Compound, System, Theory, Remark, Result
amorphous InGaZnO₄ with a low mass density of 5.24 g cm⁻³, "O atom (bonded to 2 Ga and 2 Zn; 3.93 Å from the defect) at an O vacancy (charge +2; the missing O was bonded to 2 In and 2 Zn; nearest metals In at 2.4 Å, Zn at 2.4 Å, Zn at 2.5 Å, In at 2.7 Å and Ga at 3.4 Å)", LAK on r2SCAN geometries, such values missed their lab check; a learned potential made the glass, ¹⁷O quadrupolar coupling constant C_Q -4.39 MHz
amorphous In-Ga-Zn oxide (In:Ga:Zn = 1:3:2), "O atom (bonded to 1 In, 1 Ga and 2 Zn; 2.65 Å from the defect) at interstitial H (charge -1; as H on metal; nearest metals Ga at 1.6 Å, Zn at 2.0 Å, Ga at 2.6 Å, Ga at 2.9 Å and Ga at 3.0 Å)", r²SCAN, such values missed their lab check; a learned potential made the glass; usually not the lowest form at this charge, ¹⁷O quadrupolar coupling constant C_Q -3.18 MHz; η (EFG) 0.21
amorphous In-Ga-Zn oxide (In:Ga:Zn = 1:3:6), "O atom (bonded to 1 In, 1 Ga and 1 Zn; 2.86 Å from the defect) at an O vacancy holding one H (charge -1; as H on metal; the missing O was bonded to 1 Ga and 3 Zn; nearest metals Ga at 1.7 Å, Zn at 2.0 Å, Zn at 2.7 Å, Zn at 3.1 Å and Zn at 3.2 Å)", HSE06 on r2SCAN geometries, "such values missed their lab check; a learned potential made the glass; it may ionize in a larger cell; metals trap two of the electrons, and in HSE06 such forms are almost never as stable as charge +1", ¹⁷O quadrupolar coupling constant C_Q 5.69 MHz
amorphous 2:1:3 indium-gallium-zinc oxide, "O atom (neighbours Zn at 2.02 Å (which has 4 O), Zn at 2.04 Å (4 O), In at 2.12 Å (5 O), Zn at 2.21 Å (5 O); 2.69 Å from the defect) at an O vacancy (charge +2; the missing O was bonded to 2 In and 1 Zn; nearest metals Zn at 2.1 Å, In at 2.2 Å, In at 2.3 Å, In at 3.3 Å and Zn at 3.5 Å)", LAK on r2SCAN geometries, such values missed their lab check; a learned potential made the glass, ¹⁷O quadrupolar coupling constant C_Q 1.29 MHz; η (EFG) 0.34
amorphous Ga-Zn-O with Ga:Zn = 1:1, "O atom (bonded to 2 Ga and 2 Zn at 1.86 to 2.32 Å), defect-free, melt-quenched sample 2", r²SCAN, "such values missed their lab check; a learned potential made the glass; the sign means little, as η is near 1", ¹⁷O quadrupolar coupling constant C_Q -3.33 MHz; η (EFG) 0.99
amorphous In-Ga-Zn oxide (In:Ga:Zn = 2:1:2), "O atom (bonded to 2 Ga and 2 Zn; to 2 Ga and 1 Zn without the defect; 2.89 Å from the defect) at an O vacancy (charge 0; the missing O was bonded to 1 In and 2 Ga; nearest metals Ga at 1.2 Å, In at 1.9 Å, Ga at 2.1 Å, Ga at 3.3 Å and Zn at 3.4 Å)", r²SCAN, such values missed their lab check; a learned potential made the glass; it may ionize in a larger cell, ¹⁷O quadrupolar coupling constant C_Q -3.21 MHz; η (EFG) 0.52
amorphous In-Ga-Zn oxide (In:Ga:Zn = 4:1:1), "O atom (bonded to 2 In and 2 Zn; 3.40 Å from the defect) at interstitial H (charge -1; as a hydroxyl; nearest metals Zn at 2.3 Å, Ga at 2.5 Å, In at 2.5 Å, Zn at 2.7 Å and Ga at 2.8 Å)", HSE06 on r2SCAN geometries, "such values missed their lab check; a learned potential made the glass; it may ionize in a larger cell; metals trap two of the electrons, and in HSE06 such forms are almost never as stable as charge +1", ¹⁷O quadrupolar coupling constant C_Q 1.42 MHz
amorphous In-Zn oxide (In:Zn = 1:1), "O atom (bonded to 2 In and 2 Zn; 2.96 Å from the defect) at interstitial H (charge -1; as a hydroxyl; nearest metals Zn at 2.2 Å, Zn at 2.4 Å, In at 2.6 Å, In at 2.6 Å and In at 2.7 Å)", HSE06 on r2SCAN geometries, "such values missed their lab check; a learned potential made the glass; metals trap two of the electrons, and in HSE06 such forms are almost never as stable as charge +1; includes a lasting rearrangement of the glass", ¹⁷O quadrupolar coupling constant C_Q 2.47 MHz